DFT results

Formula; Symmetry; Case; Functional; Remark; CBM depth below vacuum [eV]
(101̄0)-oriented ordered Si₀.₅Sn₀.₅ surface; P3̄m1, No. 164; 11.0 Å thick hydrogen-passivated film; r2SCAN; -; 3.7
platinum disulfide (PtS₂); Fd3̄m, No. 227; (0 0 1) face, slab thickness = 7.5 Å; HISS+SOC; -; 5.3
Br₄CdGe; C2/m, No. 12; sheet, 2L; rev-vdW-DF2; -; 4.2
(1 0 0)-oriented CsRbSbTl surface; Imm2, No. 44; slab thickness = 4.6 Å; HISS; -; 1.1
(1 1 0)-oriented ordered InSe₀.₅S₀.₅ surface; Pmn2₁, No. 31; slab thickness = 11.4 Å; vdW-DF3-opt1; -; 5.0
(112̄0)-oriented LiPSr surface; P6₃/mmc, No. 194; slab thickness = 4.3 Å; AM05; -; 1.2
ordered MoS₀.₅Se₁.₅; Pmc2₁, No. 26; sheet, 2L; optB86b-vdW; doubtful; 4.5
(112̄0)-oriented ordered AlP₀.₅As₀.₂₅Sb₀.₂₅ surface; P3m1, No. 156; slab thickness = 4.0 Å; r2SCAN; -; 3.7
Sb2O3; Pccn; (001) surface, 10.8 Å film; PBEsol; -; 3.5
GaSe2; P-1; sheet, 2 layers; rVV10; -; 4.4
Hg3S2Se; Cc; (010) surface, 19.0 Å film; HISS; -; 5.1
(101̄0)-oriented Cl₆LaNa₃ surface; R3̄, No. 148; slab thickness = 8.1 Å; r2SCAN; -; 3.0
(1 0 0)-oriented Ge₂Sn surface; C2/m, No. 12; 12.6 Å thick hydrogen-passivated film; PBEsol; -; 4.1
LiVSi2O6; C2/c; (001) surface, 9.9 Å film; HSE06; -; 4.3
(1 0 0)-oriented ordered Ba₀.₅Ca₀.₅Te₂ surface; P4/nbm, No. 125; slab thickness = 13.8 Å; HSE06; -; 3.4
(1 1 0)-oriented GaMoO₄ surface; I4₁md, No. 109; slab thickness = 9.2 Å; HSE06; doubtful; 5.5
(1 0 0)-oriented ordered Sn₀.₂Ge₀.₄Si₀.₄ surface; C2/m, No. 12; 10.1 Å thick hydrogen-passivated film; r2SCAN; -; 3.7
(1 1 0)-oriented ordered Cd₀.₅Zn₀.₅O surface; Cmc2₁, No. 36; slab thickness = 9.1 Å; HSE12; doubtful: the cells may differ in a second way, such as a distortion that only some of them made, so their differences needn't come from the stated change; 4.4
(1 0 0)-oriented AgO₂Pd surface; C2/m, No. 12; slab thickness = 5.7 Å; HSE06; -; 3.5
Cd2Zn3S4Se; I-4m2; (100) surface, 5.9 Å film; HSE06; -; 3.4
SrSbS2I; P21/m; (110) surface, 8.4 Å film; HSE06; -; 3.6
CsGaHg₂Se₄; -; (001) film, film thickness ~9 Å, plane indexed on the ordered lattice; vdW-DF3-opt2; -; 4.2
(101̄0)-oriented Cl₆PuRb₂ surface; P3̄m1, No. 164; slab thickness = 12.5 Å; PBEsol+SOC; -; 4.8
(112̄0)-oriented GaIrO₆Sr surface; P312, No. 149; slab thickness = 10.3 Å; HSE06; doubtful: this k-mesh is coarse for a metal; 6.0